DFT results

rev-vdW-DF2 run on SiHSiH/Mo(321) finished: smallest bond length between Si of the adsorbate and Mo of the surface = 2.51 Å, smallest bond length between H of the adsorbate and Mo of the surface = 1.90 Å, longest Si–H bond in the adsorbed species = 1.71 Å, adsorbate Si–Si bond length = 2.62 Å